{"formula": "monoclinic hafnium oxide", "sg": "P2_1/c", "case": "Li_i-Al_Hf associate, charge +1, spin 1/2, about C1 symmetry, nucleus: O with 1 Al at 1.90 Å, 1 Li at 1.92 Å, 1 O at 2.17 Å and 2 Hf at 2.20 to 2.74 Å, with the most spin", "xc": "PBEsol on HSE06 geometries", "isotropic ¹⁷O hyperfine coupling a [MHz]": -37.2, "axial ¹⁷O hyperfine coupling b (A∥ = a + 2b) [MHz]": -70.7, "quadrupole coupling eQVzz/h of ¹⁷O [MHz]": -7.17, "net spin on the atom (in its Voronoi cell) [electrons]": 0.459}